Calculated properties

(11-20)-oriented FeCoNi surface [P3m1], 8.0 Å thick film / PBE / net spin moment 1.7 μB per atom